| Crystal | Symmetry | Functional | Resistivity times mean free path along worst axis [×10⁻¹⁶ Ω m²] |
|---|---|---|---|
| Zn₁₆PtZr₂ | R3m, No. 160 | r²SCAN | 23.2 |
| IrHf₄As | P4/mcc, No. 124 | r²SCAN | 28.6 |
| In₃Ir₂ | P-3m1, No. 164 | r²SCAN | 17.5 |
| Co₂BaGeP | I4mm, No. 107 | r²SCAN | 36.5 |